Q: What does transition-state theory on HSE06-D3(BJ)//r²SCAN+rVV10 give for MoCl5 adsorbed on a full inhibitor layer of ethanol (bound by EtOH + OH* → C2H5O* + H2O; 5.9 per nm²), less one molecule per cell, on amorphous HfO₂ with 6.7 OH/nm² (1.19 nm² supercell) (remark: not checked against measurements; its electronic state is in doubt; one patch of a glass that a learned potential made; the adsorbed precursor has a lower state, perhaps behind a barrier; with estimated vibrations)?
A: The Arrhenius activation energy of molecular desorption (400 °C) is 0.63 eV, the log10 of the rate constant of molecular desorption in s⁻¹ (250 °C) is 10.5, the log10 of the rate constant of molecular desorption in s⁻¹ (400 °C) is 11.8 and the log10 of the rate constant of molecular desorption in s⁻¹ (550 °C) is 12.7.

Task: estimate the PBE0-D3(BJ)//ωB97X-D3(BJ) result for the gas-phase dissociative electron attachment e⁻ + MoCl4(OtBu) → MoCl4 + OtBu⁻ (remark: not checked against measurements).
Answer: thermochemical threshold energy at 0 K 0.74 eV

Task: estimate the PBE0-D3(BJ)/SMD//B3LYP-D4 result for aqueous Ge-H hydrolysis of the SiGe model cluster GeH(SiH₃)(OH)-H by H2O (direct mechanism in pure water, no adduct, 3 extra explicit H2O) (remark: this method missed its lab check).
Answer: Gibbs energy of the reactant complex relative to the separated reactants (25 °C) 12.2 kJ/mol, Gibbs energy of the transition state relative to the separated reactants (Ge-O forms, Ge-H breaks and 3 H transfers, 25 °C) 148.3 kJ/mol and Gibbs energy of the product complex relative to the separated reactants (25 °C) 0.8 kJ/mol

Task: estimate the r²SCAN+rVV10 result for the etch step (*N)2(*NH)SiF + HCl(g) → (*N)(*NH)SiClF + *NH (HCl breaking the Si-N back bond (to *N)) on β-Si₃N₄(0001) with OH and NH coverages of 6.0 and 6.0 nm⁻² (1.50 nm² surface cell) (remark: this method missed its lab check on barriers; the surface is metastable, as it has a lower form).
Answer: activation barrier (from the adsorbed state) 1.53 eV, transition-state energy (relative to the separated reactants) 1.23 eV, reverse barrier (from an intermediate) 0.16 eV and overall barrier (largest rise from any state to a later one) 1.53 eV

Q: What does ωB97X-D3(BJ) give for gaseous IrCl2 (name: iridium dichloride)?
A: The Hirshfeld charge on the Ir atom is 0.27 e, the Hirshfeld charge on each Cl atom is -0.14 e, the Hirshfeld spin population on the Ir atom is 2.40 and the Hirshfeld spin population on each Cl atom is 0.30.

Task: estimate the r²SCAN+rVV10 result for initially bare Si0.5Ge0.5(100), with buckled dimers (p(2×2)), after adsorbing 4.9 HCl per nm² (1.23 nm² cell) (remark: a rebuilt layer, which a real surface needn't reach; one random arrangement of the alloy).
Answer: mean Bader charge before the modification (lifted surface Si bonded to 3 Cl of the added atoms) 0.21 e and mean Bader charge after the modification (lifted surface Si bonded to 3 Cl of the added atoms) 2.26 e

Task: estimate the harmonic transition-state theory on optB88-vdW//rev-vdW-DF2 result for CH₂OH(a) → CHOH(a) + H(a) on the Cu(111) facet (remark: the same calculation in rev-vdW-DF2 missed its lab check on barriers).
Answer: log10 of the forward rate constant in s⁻¹ (200 °C) 4.7, log10 of the forward rate constant in s⁻¹ (300 °C) 6.1, log10 of the forward rate constant in s⁻¹ (400 °C) 7.2 and log10 of the backward rate constant in s⁻¹ (300 °C, per site at unit coverages) 9.3

Task: estimate the DFT (r2SCAN) result for an O atom (bonded to 3 In and 1 Ga; 2.75 Å from the defect) at interstitial H (charge -1; as H on metal; nearest metals Zn at 1.5 Å, Ga at 2.1 Å, In at 2.6 Å, In at 3.2 Å and Ga at 3.5 Å) in amorphous In-Ga-Zn-O (In:Ga:Zn = 2:1:1) (remark: not checked against measurements; a learned potential made the glass; usually not the lowest form at this charge; without the cell's charged background, about 0.2 eV higher per unit of positive charge; with the core hole its sign may differ).
Answer: initial-state O 1s binding-energy shift (relative to its element's mean in the defect-free film) -0.15 eV and initial-state O 1s binding-energy shift (relative to the same atom without the defect) -0.11 eV

Q: What does r²SCAN + transition-state theory with r²SCAN vibrations give for the Al vacancy on Al/Mo-terminated A15 Mo3Al(100) (unreconstructed surface, lowest-energy termination) (remark: this method missed its lab check on pure metals' adatoms; a lower path may exist; may include the magnetism of the slab's underside; uses lower magnetic states in which it wasn't relaxed; this ideal face wouldn't be stable in equilibrium)?
A: The log10 of the defect's own diffusion coefficient in cm²/s at 300 °C (along the slower of two perpendicular surface axes) is -31.9, the log10 of the surface mass-transport diffusivity δD in cm³/s at 100 °C (along the slower of two perpendicular surface axes, stoichiometric crystal) is -87.6, the log10 of the surface mass-transport diffusivity δD in cm³/s at 300 °C (along the slower of two perpendicular surface axes, stoichiometric crystal) is -59.6 and the log10 of the surface mass-transport diffusivity δD in cm³/s at 400 °C (along the slower of two perpendicular surface axes, stoichiometric crystal) is -51.8.

Q: What does transition-state theory on optB88-vdW//r²SCAN+rVV10 give for MoCl5 adsorbed on a full inhibitor layer of butylphosphonic acid (bound by BuPO3H2 → PC4H10O3* + ½ H2; 5.7 per nm²), less one molecule per cell, on Ru(0001) (clean surface) (1.57 nm² supercell) (remark: not checked against measurements; each molecule is taken to wait as the bound ion; the adsorbed precursor is ionized, so this holds only at about one per cell; the reference layer relaxed to a lower form; with estimated vibrations)?
A: The Arrhenius activation energy of molecular desorption (400 °C) is 1.80 eV, the log10 of the rate constant of molecular desorption in s⁻¹ (250 °C) is -0.5, the log10 of the rate constant of molecular desorption in s⁻¹ (400 °C) is 3.4 and the log10 of the rate constant of molecular desorption in s⁻¹ (550 °C) is 5.8.

Task: estimate the ωB97M-V/SMD//B3LYP-D4 result for the second transition state in the aqueous oxidation of the Si-Ge bond of Si(OSiH3)(GeH3)2-GeH3 (a cluster model of SiGe under its native oxide) by HO2⁻ (3 further explicit waters, etchant at 1 mol/L, multistep oxidation; at this point: Ge-O forms, Si-Ge breaks, O-O breaks and H transfer).
Answer: Si-Ge Wiberg bond order (bond to the leaving group) 0.62, intrinsic atomic orbital charge on the central Si 0.88 e and intrinsic atomic orbital charge on the leaving Ge 0.07 e

Q: What does HSE06 on r²SCAN geometries give for an O atom (bonded to 1 Ga and 3 Zn; 2.37 Å from the defect) at interstitial H (charge -1; as a hydroxyl; nearest metals Zn at 2.1 Å, Ga at 2.4 Å, In at 2.5 Å, Zn at 2.6 Å and Zn at 2.7 Å) in am-InGaZnO₄ (remark: such values missed their lab check; a learned potential made the glass; metals trap two of the electrons, and in HSE06 such forms are almost never as stable as charge +1; includes a lasting rearrangement of the glass; the sign means little, as η is near 1)?
A: The quadrupole coupling C_Q of ¹⁷O is -1.45 MHz.

Task: estimate the DFT (r2SCAN) result for interstitial Y in amorphous WN (initially placed in the largest voids and relaxed, averaged over sites) (remark: a learned potential made the glass).
Answer: Bader charge of Y (at rest) 1.94 e, Bader volume of Y (at rest) 12.5 Å³, magnetic moment of Y (at rest) 0.0 μB and distance from Y to its nearest atom (at rest) 2.25 Å

Task: estimate the ωB97X-D3(BJ) result for gaseous Ru(N2)⁻ (doublet, anion of: (dinitrogen)ruthenium).
Answer: harmonic wavenumber (mode 1 of 4 in ascending order) 349 cm-1, harmonic wavenumber (mode 2 of 4 in ascending order) 351 cm-1, harmonic wavenumber (mode 3 of 4 in ascending order) 514 cm-1 and harmonic wavenumber (mode 4 of 4 in ascending order) 2135 cm-1

Q: What does DFT (r2SCAN) give for Zr substituting for Ni at the Σ9 (221)[1-10] symmetric tilt grain boundary in CsCl-type NiAl (coverage of 1 Zr per 0.25 nm² of grain boundary, loaded in tension perpendicular to the boundary at 0 K without Poisson contraction, 56-site bicrystal supercell with a smallest lateral dimension of 4.0 Å and boundaries separated by 14 Å, strain referenced to the pristine bicrystal's length) (remark: a lower structure of the boundary may exist)?
A: The distance between the Al-Ni neighbours that the load stretches most (at 0% strain) is 2.61 Å, the radius of the largest void, to the nearest nucleus (at 0% strain) is 2.0 Å, the radius of the largest void, to the nearest nucleus (at 18% strain) is 2.6 Å and the largest lateral slip between neighbouring atoms (at 18% strain) is 0.5 Å.

Q: What does r²SCAN+rVV10//rev-vdW-DF2 give for the reaction Rh(MeCp)(chd)(g) + 33/2 H2(g) → Rh(s) + 12 CH4(g) (chd: 1,3-cyclohexadiene) (remark: this method missed its lab check, putting depositions too far uphill)?
A: The electronic reaction energy is -14.68 eV, the reaction free energy with each gas at 1 bar (200 °C) is -9.85 eV, the reaction free energy with each gas at 1 bar (300 °C) is -9.35 eV and the reaction free energy with each gas at 1 bar (400 °C) is -8.79 eV.